Calculated properties

Formula; Symmetry; Case; Theory; Remark; Result
tetragonal MnNi2Ga3; P4/mmm, tetragonal; -; PBEsol; -; lowest optical-branch frequency at the BZ center (negative for an imaginary mode) 100.4 cm⁻¹
trigonal Ti5Ni7(10-10) surface; P-3m1, trigonal; 8.2-Å-thick slab; PBEsol; -; vacuum work function 4.22 eV
triclinic HgTl4S2(100) surface; P-1, triclinic; 3.9-Å-thick slab; r2SCAN; -; specific surface energy 0.21 J/m^2
trigonal Nb2CuCS2(11-20) surface; P3m1, trigonal; 6.6-Å-thick slab; HSEsol; -; N(E) within ~0.2 eV of EF 0.136 states/eV per atom
tetragonal Y3Cu2Al(110) surface; P4/mmm, tetragonal; 7.3-Å-thick slab; LDA; -; vacuum work function 3.63 eV
monoclinic Ta3MoAs3P(010) surface; Cm, monoclinic; 8.4-Å-thick slab; r2SCAN; -; vacuum work function 4.81 eV
monoclinic Ca3Hf2TaN6; C2/m, monoclinic; -; HSE06; -; calculated energy band gap 0.00 eV
rhombohedral YAgAl4Ge2(10-10) surface; R-3m, rhombohedral; 3.6-Å-thick slab; HSE06; doubtful: it includes the strain energy of another functional's geometry; specific surface energy 1.17 J/m^2
SnGeBi4Te8; -; Sb substituting for Bi (site 1 of 2) in a sheet, 25% Sb; HSE06; -; "unit-cell parameter a 4.350 angstrom; lattice constant b 7.560 angstrom; distance between the outermost atomic planes 11.06 angstrom; average distance from the dopant site to its 6 nearest neighbors 3.091 angstrom; relative variation of the area per atom -0.894 %"
orthorhombic Fe2Co5Ge(100) surface; Pbam, orthorhombic; 12.2-Å-thick slab; HSE06; -; total magnetic moment per atom 1.89 μB/atom
monoclinic KNaCuAs; P2_1/m, monoclinic; Zn_{Cu} defect, 1-in-8 replacement; r2SCAN; -; "unit-cell parameter a 5.681 angstrom; lattice constant b 5.397 angstrom; unit-cell edge length c 6.566 angstrom; average distance from the dopant site to its 2 nearest neighbors 2.356 angstrom; atomic volume change ΔΩ/Ω0 0.739 %"
cubic CrAsSe(001) surface; P2_13, cubic; 12.1-Å-thick slab; PBEsol; -; total magnetic moment per atom 1.00 μB/atom
CaCu2Zn2; I4/mmm; (100) surface, 4.1 Å film; BLYP; -; N(E) within ~0.2 eV of EF 0.395 states/eV per atom
orthorhombic Al3B2As5(100) surface; Imm2, orthorhombic; 7.4-Å-thick slab; HSE06; -; "mean distance to the closest neighbouring atom 2.183 angstrom; vertical distance between the film's topmost and bottommost nuclei 6.041 angstrom; shortest nearest-neighbor distance 2.034 angstrom"
orthorhombic LiCaSb(001) surface; Pnma, orthorhombic; 8.2-Å-thick slab; HSE12; -; electron affinity 1.70 eV
Ru4PdSi5; P4/mmm; -; rMS-RPBEl; -; N(E) within ~0.2 eV of EF 0.185 states/eV per atom